Computed values

## chlorinated α-Al2O3 (0001) surface with 5.1 terminal Cl and 5.1 bridging OH per nm², reaction O-H* + HfCl4 → O-HfCl3* + HCl (first ligand exchange), cell area 1.37 nm²
transition-state theory on r²SCAN+rVV10 results
remark: this method missed its lab check on barriers
decadic logarithm of the unimolecular rate constant (s⁻¹) for reaction of the adsorbed complex at 300 °C: -4.0
decadic logarithm of the unimolecular rate constant (s⁻¹) for reaction of the adsorbed complex at 400 °C: -1.5

## α-cristobalite SiO2(101) with a single-silanol density of 4.9 nm⁻², reaction O-SiH2(NHtBu)* + NH2 → O-SiH(NHtBu)* + NH3 (hydrogen abstraction by a radical; following O-H* + SiH2(NHtBu)2 → O-SiH2(NHtBu)* + tBuNH2; the grafted Si is bonded to one O of the surface), cell area 1.63 nm²
transition-state theory on HSE06-D3(BJ)//r²SCAN+rVV10 with a ωB97M-V cluster correction results
remark: not checked against measurements; depends by tenths of an eV on whether the radical is hydrogen-bonded; depends on whether the radical takes a hydrogen bond
decadic logarithm of the unimolecular rate constant (s⁻¹) for reaction of the adsorbed complex at 300 °C: 8.6
decadic logarithm of the unimolecular rate constant (s⁻¹) for reaction of the adsorbed complex at 400 °C: 9.3

## β-phase Si3N4 (0001) surface functionalized with NH2 at 6.0 groups/nm² and NH at 6.0 groups/nm², etch step (*N)2(*NH)SiCl + HF(g) + H2O(g) → (*N)2SiClF···*NH2 + H2O(g) (HF adding across the Si-N back bond (to *NH), with H2O as the proton's relay), cell area 1.50 nm²
transition-state theory on HSE06-D3(BJ)//r²SCAN+rVV10 with a ωB97M-V cluster correction results
remark: r2SCAN+rVV10 missed its lab check on barriers
decadic logarithm of the barrier-crossing rate constant in s⁻¹ from the adsorbed state at 25 °C: -17.2
decadic logarithm of the barrier-crossing rate constant in s⁻¹ from the adsorbed state at 250 °C: -4.5
decadic logarithm of the barrier-crossing rate constant in s⁻¹ from the adsorbed state at 600 °C: 2.3

## Si(001) 2×1 surface without co-adsorbates, reaction Si2H5* → SiH(SiH3)* + H* (decomposition of an adsorbed fragment; the group's H moves to a surface Si atom that is two bonds from its site, and its Si atom bonds to a surface Si atom that is two bonds from its site) at the two atoms of one dimer (Si-Si2H5 and Si-H), 2.36 nm² supercell
transition-state theory on HSE06-D3(BJ)//r²SCAN+rVV10 results
remark: r2SCAN+rVV10 missed its lab check on barriers; a bare dimer is flat rather than buckled in some state; a lower path may exist; its electronic state is in doubt; other bonds change too; the reference surface relaxed to a lower form
log10 k (k in s⁻¹) at 400 °C: 5.0
log10 k (k in s⁻¹) at 600 °C: 7.1
log10 k (k in s⁻¹) at 800 °C: 8.4

## Ge(111) with a monolayer of H (one on each outermost Ge atom), etch step (*Ge)SiCl3 + HF(g) + H2O(g) → *GeH + H2O(g) + SiCl3F(g) (HF breaking the last Si-Ge back bond, with H2O as the proton's relay), cell area 1.25 nm²
transition-state theory on rev-vdW-DF2//r²SCAN+rVV10 results
remark: r2SCAN+rVV10 missed its lab check on barriers
decadic logarithm of the barrier-crossing rate constant in s⁻¹ from the adsorbed state at 25 °C: -14.5
decadic logarithm of the barrier-crossing rate constant in s⁻¹ from the adsorbed state at 250 °C: -4.0
decadic logarithm of the barrier-crossing rate constant in s⁻¹ from the adsorbed state at 600 °C: 1.5

## (10-10) surface of fluorinated wurtzite-type ZnO, 11.9 F atoms/nm², ligand transfer F* + TiBr4 → Br* + TiFBr3, which hands Br to a top Zn atom (originally bonded to 4 F and 1 O), 1.34 nm² supercell
transition-state theory on r²SCAN+rVV10 results
remark: this method missed its lab check on barriers; a higher saddle may lie on the way; a ligand has nearly transferred in the adsorbed state; a lower path may exist; the barrier may be largely the molecule's release from another site; the surface is metastable, as it has a lower form
common logarithm of the elementary-step rate constant in s⁻¹ at 150 °C, referenced to the adsorbed state: 1.9
common logarithm of the elementary-step rate constant in s⁻¹ at 250 °C, referenced to the adsorbed state: 4.2
common logarithm of the elementary-step rate constant in s⁻¹ at 350 °C, referenced to the adsorbed state: 5.7

## Co(0001) with a terrace F density of 1.2 per nm², etch step *Co + *F → CoF(g) (the Co is an adatom, and takes F from the terrace), 0.84 nm² supercell
transition-state theory on rev-vdW-DF2//r²SCAN+rVV10 results
remark: not checked against measurements; the products lie above the transition state; this method's largest rise lies between other states
log10 of the rate coefficient in s⁻¹ for crossing the activation barrier from an intermediate, 25 °C: 9.6
log10 of the rate coefficient in s⁻¹ for crossing the activation barrier from an intermediate, 250 °C: 11.1
log10 of the rate coefficient in s⁻¹ for crossing the activation barrier from an intermediate, 600 °C: 11.8

## bare (111)B face of GaAs reconstructed with 2×2 periodicity, reaction AsH2C(CH3)3(g) → AsHC(CH3)3* + H* (dissociative adsorption) at two atoms of one trimer (bare As and bare As), 1.66 nm² supercell
transition-state theory on r²SCAN+rVV10 results
remark: this method missed its lab check on barriers
log k (base 10, s⁻¹) referenced to the adsorbed state, T = 400 °C: -1.5
log k (base 10, s⁻¹) referenced to the adsorbed state, T = 550 °C: 1.0
log k (base 10, s⁻¹) referenced to the adsorbed state, T = 700 °C: 2.8